Calculations on CuRbS3U [No. 63] with BEEF-vdW yield a density of states within about 0.4 eV of the Fermi energy of 0.641 states/eV per atom, a spin polarization P close to the Fermi level of 99.62 % and a largest local spin magnetic moment μ_spin of 2.054 μ_B.
Calculations on the point defect Si_Ge (next to 3 Ge, 2 Ni, 2 Pd and 2 Zr) in Ge4NiPdZr2 [No. 6] (sublattice concentration 1/16) with hybrid DFT (HSE06) yield a density of states within about 0.4 eV of the Fermi energy of 0.270 states/eV per atom.
With hybrid DFT (HSE06), we obtain for the point defect Te_Se (3-fold site) in Chevrel-phase Mo6Se8Sr (sublattice concentration 1/16) a density of states within about 0.4 eV of the Fermi energy of 0.297 states/eV per atom.
With HSE12s, we obtain for the point defect Pd_Ni (q = 0) (next to 12 Ni) in Ni7Pd [No. 225] (simulation box of 32 atoms) (remark: doubtful: the run may have ended in a false, metastable or unconverged electronic or spin state) a density of states within about 0.4 eV of the Fermi energy of 0.307 states/eV per atom, a spin polarization P close to the Fermi level of -44.69 %, a total spin magnetic moment of the cell of 29.44 μ_B and a largest local spin magnetic moment μ_spin of 1.275 μ_B.
With hybrid DFT (HSE06), we obtain for the point defect V_Zr (q = 0) in O6ScSr2Zr [No. 14] (simulation box of 40 atoms) a density of states within about 0.4 eV of the Fermi energy of 0.683 states/eV per atom.
Calculations on the point defect Nb_Co (q = 0) in CoNb3 [No. 223] (simulation box of 32 atoms) with MS-B86bl yield a density of states within about 0.4 eV of the Fermi energy of 0.971 states/eV per atom.
With DFT (LDA), we obtain for Ge substituting for C in RuCo2AlC [P4/mmm] (25% Ge) a density of states within about 0.4 eV of the Fermi energy of 0.890 states/eV per atom, a spin polarization P close to the Fermi level of -10.77 %, a total spin magnetic moment of the cell of 2.389 μ_B and a largest local spin magnetic moment μ_spin of 0.491 μ_B.
Calculations on FeSi2 [No. 123] with DFT (r2SCAN) yield a density of states within about 0.4 eV of the Fermi energy of 0.376 states/eV per atom.
Calculations on the point defect Cl_Se in OSeU [No. 129] (x_Cl = 25%) with MS-B86bl (remark: doubtful) yield a density of states within about 0.4 eV of the Fermi energy of 1.150 states/eV per atom and a spin polarization P close to the Fermi level of 97.62 %.
Calculations on C3Nb2Y2 [No. 2] with optB88-vdW yield a density of states within about 0.4 eV of the Fermi energy of 0.473 states/eV per atom.
Calculations on the point defect Hf_Mo (site 3 of 5) in Mo14TaW [No. 123] (sublattice concentration 1/28) with HISS yield a density of states within about 0.4 eV of the Fermi energy of 0.360 states/eV per atom.
Calculations on the point defect Ti_Hf in HfNiPtZn [No. 216] (x_Ti = 25%) with TM yield a density of states within about 0.4 eV of the Fermi energy of 0.625 states/eV per atom.
With DFT-PBEsol, we obtain for Sc3Pt2Ag3 [P31m] a density of states within about 0.4 eV of the Fermi energy of 0.587 states/eV per atom.
With DFT-PBEsol, we obtain for As3B2GaInSb [No. 1] a density of states within about 0.4 eV of the Fermi energy of 0.172 states/eV per atom and a mixing enthalpy with respect to Cm In2B2As3Sb and Cm Ga2B2As3Sb of 14.69 meV atom⁻¹.
Calculations on the point defect Sb_Sn (site 2 of 4) in AlMn6Sn5Zr [No. 187] (x_Sb = 20%) with AM05 (remark: doubtful: the average over energy may be far from the value at the Fermi level itself, and can even change the other way) yield a density of states within about 0.4 eV of the Fermi energy of 0.607 states/eV per atom and a spin polarization P close to the Fermi level of 1.40 %.
Calculations on SrCu2Si2 [I4/mmm] with hybrid DFT (HSE06) yield a density of states within about 0.4 eV of the Fermi energy of 0.272 states/eV per atom.
With hybrid DFT (HSE06), we obtain for a neutral Cu-on-Ag antisite (12-fold site) in AgCu2 [C2/m] (36-atom cell) a density of states within about 0.4 eV of the Fermi energy of 0.244 states/eV per atom.
With hybrid DFT (HSE06), we obtain for Ge2NiOsSi2Y2 [No. 6] a density of states within about 0.4 eV of the Fermi energy of 0.368 states/eV per atom and a mixing enthalpy with respect to Amm2 Y2OsNiGe4 and Amm2 Y2OsNiSi4 of 0.888 meV atom⁻¹.
Calculations on the point defect V_Hf (q = 0) in Al4HfZr [No. 216] (simulation box of 24 atoms) with DFT (r2SCAN) yield a density of states within about 0.4 eV of the Fermi energy of 0.386 states/eV per atom.
With hybrid DFT (HSE06), we obtain for Ba3FeO9Sn2 [No. 164] a density of states within about 0.4 eV of the Fermi energy of 0.081 states/eV per atom, a spin polarization P close to the Fermi level of 98.47 % and a largest local spin magnetic moment μ_spin of 3.789 μ_B.
Calculations on the point defect V_C (q = 0) (next to 5 Nb and 1 Ti) in C6Nb4TaTi [No. 1] (simulation box of 36 atoms) with r²SCAN+SOC yield a density of states within about 0.4 eV of the Fermi energy of 0.322 states/eV per atom.
With hybrid DFT (HSE06), we obtain for Bi4Pt3Te2 [No. 157] a density of states within about 0.4 eV of the Fermi energy of 0.363 states/eV per atom.
Calculations on a neutral Rh-on-Zn antisite (site 3 of 3) in ZrRh3Zn2 [P-3m1] (36-atom cell) with hybrid DFT (HSE06) yield a density of states within about 0.4 eV of the Fermi energy of 0.361 states/eV per atom.
Calculations on the point defect V_Mo (q = 0) in Mo2S8TaTi [No. 187] (simulation box of 36 atoms) with BEEF-vdW yield a density of states within about 0.4 eV of the Fermi energy of 0.380 states/eV per atom.